First-principles data

C$_4$VMo$_7$ (space group P3m1, No. 156) by RPA@r2SCAN → E$_{form}$ -0.1 eV/atom
W3Mo (space group Pm-3n) by MS2 (remark: doubtful: it includes the strain energy of another functional's geometry) → E$_{form}$ 0.1 eV/atom
AlAuSe$_2$ (space group I-42d, No. 122) by r2SCAN+D3(BJ) (remark: doubtful: it includes the strain energy of another functional's geometry) → E$_{form}$ -0.5 eV/atom
TiNbCN (space group P-3m1) by optB88-vdW → E$_{form}$ -1.0 eV/atom
AlNiPtMg (space group F-43m, No. 216) by r²SCAN → E$_{form}$ -0.7 eV/atom
GaAl4N2As3 (space group R3m) by PET-OMat-S (machine-learned potential) → E$_{form}$ -0.4 eV/atom
MoTiS$_2$Te$_2$ (space group P3m1, No. 156) by r2SCAN+D3(BJ) → E$_{form}$ -0.8 eV/atom
Na$_2$SiP$_2$ (space group Ibam, No. 72) by r²SCAN → E$_{form}$ -0.5 eV/atom
MoTaN$_2$ (space group P321, No. 150) by WC (remark: doubtful: it includes the strain energy of another functional's geometry) → E$_{form}$ -0.8 eV/atom
ordered Hf$_{0.5}$Zr$_{0.5}$Mo$_2$ (space group F-43m, No. 216) by PBEsol → E$_{form}$ -0.1 eV/atom
TiGeSi (space group C2/m) by PBEsol → E$_{form}$ -0.4 eV/atom
PbAuZr (space group P-6m2, No. 187) by HSE06 → E$_{form}$ -0.2 eV/atom
NbRuFe4 (space group F-43m) by TM → E$_{form}$ -0.1 eV/atom
Ag$_4$PdCa (space group F-43m, No. 216) by SCAN+rVV10 → E$_{form}$ -0.2 eV/atom
Y2Ni2Sn (space group Immm) by r²SCAN (remark: doubtful: it includes the strain energy of another functional's geometry) → E$_{form}$ -0.6 eV/atom
Al$_2$MgSe$_4$ (space group P-42m, No. 111) by MS2 (remark: doubtful: it includes the strain energy of another functional's geometry) → E$_{form}$ -1.1 eV/atom
SnAgSc$_2$ (space group Fm-3m, No. 225) by r2SCAN-L → E$_{form}$ -0.4 eV/atom
Ag2InSnSb2 (space group R3m) by PET-OMat-S (machine-learned potential) → E$_{form}$ 0.0 eV/atom
Mg6S5Se (space group C2/m) by PET-MAD-S 1.6 (machine-learned potential) → E$_{form}$ -1.7 eV/atom
K2SbBr5 (space group C2) by r²SCAN → E$_{form}$ -1.4 eV/atom
Al$_2$InBAs$_4$ (space group R3m, No. 160) by HSE06 (remark: doubtful: it includes the strain energy of another functional's geometry) → E$_{form}$ -0.2 eV/atom
orthorhombic Sr2ZnBiAs (space group Cmc21, #36) by r²SCAN → E$_{form}$ -1.0 eV/atom
InTlNa$_2$Br$_4$ (space group P2/m, No. 10) by r2SCAN+SOC → E$_{form}$ -1.4 eV/atom
CSi9 (space group Imm2) by MS-B86bl (remark: doubtful: it includes the strain energy of another functional's geometry) → E$_{form}$ 0.1 eV/atom